First-principles data

gaseous TiH2F⁻, triplet, anion of: fluorodihydridotitanium | ωB97X-D3(BJ) | Hirshfeld atomic charge of Ti: -0.05 e | net charge on each H atom from Hirshfeld population analysis: -0.29 e | Hirshfeld atomic charge of F: -0.38 e | Hirshfeld spin population on the Ti atom: 1.95 | integrated spin density on each H atom (Hirshfeld partitioning): 0.02 | Hirshfeld spin population on the F atom: 0.01
gaseous TiCl3(O2CH)⁺, doublet, rearranged, cation of: trichloro(formato)titanium | ωB97X-D3(BJ) | Hirshfeld atomic charge of Ti: 0.61 e | lowest Hirshfeld (stockholder) charge at any one chlorine centre: 0.02 e | most positive Hirshfeld charge on a single Cl atom: 0.07 e | Hirshfeld spin population on the Ti atom: 0.03 | lowest Hirshfeld spin population among the chlorine atoms: 0.00 | highest Cl Hirshfeld spin population: 0.25